Calculations on a (001) slab of InAgAu (thickness of about 9 Å, with substitution of the outermost Au by Sn) with HSE (remark: doubtful) yield a vacuum work function of 4.1 eV.

Calculations on CuAuPtTi (100) (space group I-4m2, tetragonal) (slab thickness = 5.8 Å) with r²SCAN yield a vacuum work function of 4.9 eV.